Simulation summary

With GGA-PBEsol, we obtain for Ba3SiS [Imma, No. 74] a bulk modulus K of 29 GPa. With GGA-PBEsol, we obtain for NaSn2Te3 [Immm, No. 71] a formation energy from the elements of -0.42 eV atom⁻¹. With GAM, we obtain for Mg2Hg3S2Te3 [Imm2, No. 44] (6 GPa) an electronic density of states near the Fermi level (within about 0.2 eV) of 0.295 states/eV per atom. Calculations on L12 PdCu3 [Pm-3m] (+2% uniaxial strain along [001]) with r²SCAN yield a density ρ of 9.880 g cm⁻³, an average nearest-neighbor distance of 2.580 angstrom, a minimum first-shell distance around Pd of 2.580 angstrom, a longest Pd–neighbour distance in the first coordination sphere of 2.616 angstrom and an average transverse strain of -0.775 %. Calculations on Sn3Pb3C4Ge2 [P3m1, No. 156] (1 GPa) with r²SCAN yield a cell volume per atom of 21.3 Å^3/atom. Calculations on AlBPSb [Pm, No. 6] (under biaxial strain of -3% in the (001) plane) with SCAN yield a R at 589 nm of 33.36 %, a real refractive index (589 nm) of 3.655, an extinction coefficient at 589 nm of 0.521, a real refractive index (193 nm) of 1.555 and an extinction coefficient at 193 nm of 2.845. Calculations on MoPtGa [Cmmm] with HSE (remark: doubtful: it relaxed to a cell whose proportions differ from the given one's by over 8%; without LO-TO splitting) yield a highest phonon wavenumber at q = 0 (without LO–TO splitting) of 279 cm⁻¹. Calculations on Sr2Ti2P2OF2 [I4/mmm, No. 139] with r²SCAN yield a formation energy from the elements of -2.65 eV atom⁻¹. With PET-OMat-S (machine-learned potential), we obtain for CdPbHg4Zn2Te8 [Cm, No. 8] a formation energy from the elements of -0.25 eV atom⁻¹. Calculations on Hf2MnOs3 [R-3m, No. 166] with PET-OMat-S (machine-learned potential) yield an elastic stiffness coefficient c44 of 66.09 GPa, a VRH Poisson's ratio of 0.363, a polycrystalline longitudinal elastic wave velocity vl of 4.320 km s⁻¹, a S-wave velocity of the polycrystalline material of 2.001 km s⁻¹ and an elastic-constant Debye temperature TD of 264.5 K. With mTASK, we obtain for InAsS3Se [P1, No. 1] (lattice parameters set to InPS3Se values) a hole effective mass (harmonic mean over directions) of 0.947 m0. With HSE06+D3(BJ), we obtain for C4H8N10O8 [P-1, No. 2] (under biaxial strain of -3% in the (001) plane) a calculated smallest direct gap of 3.820 eV. Calculations on LuSeH [P-6m2] with MACE-MPA-0+D3(BJ) (machine-learned potential) yield a cell volume per atom of 15.1 Å^3/atom. Calculations on SrAu3Al2 [P6/mmm, No. 191] with r²SCAN yield a formation energy from the elements of -0.61 eV atom⁻¹. Calculations on Na2SiMoN4 [I-4, No. 82] with HSE yield a density ρ of 3.478 g cm⁻³, an average nearest-neighbor distance of 1.936 angstrom, a lattice parameter a of 5.169 angstrom, a cell length c of 8.080 angstrom and an average Si-site bond length (4 nearest neighbors) of 1.732 angstrom. With SevenNet-l3i5 (machine-learned potential), we obtain for BaY2S2 [I4/mmm, No. 139] (remark: doubtful: it relaxed to a cell whose proportions differ from the given one's by over 8%) a lowest optical-branch frequency at the BZ center (negative for an imaginary mode) of 52.58 cm⁻¹. Calculations on Rb2SI4 [I4/mmm, No. 139] (lattice parameters set to Rb2SBr4 values) with AM05 yield a conduction-band effective mass of 0.34 m0. With MACE-MPA-0 (machine-learned potential), we obtain for ScTi3Co8 [R3m] a bulk modulus K of 174 GPa. With GGA-PBEsol, we obtain for La2ScAlSe6 [Fm-3m, No. 225] a conduction-band effective mass of 0.40 m0. With SOGGA11, we obtain for CdPt5Pd2 [I4/mmm, No. 139] an electronic density of states near the Fermi level (within about 0.2 eV) of 1.214 states/eV per atom. With r²SCAN, we obtain for RbBrI6 [C2/m] (on the lattice of CsBrI6) a calculated smallest direct gap of 1.400 eV. Calculations on Ti2ScN [R3m, No. 160] with MACE-MPA-0 (machine-learned potential) (remark: without LO-TO splitting) yield a highest phonon wavenumber at q = 0 (without LO–TO splitting) of 513 cm⁻¹. Calculations on SnSeO [P31] with r²SCAN yield a bulk modulus K of 23 GPa. With PET-MAD-S 1.6 (machine-learned potential), we obtain for Ag3Al5 [Cm, No. 8] (under biaxial strain of -2% in the (001) plane) a cell volume per atom of 16.0 Å^3/atom.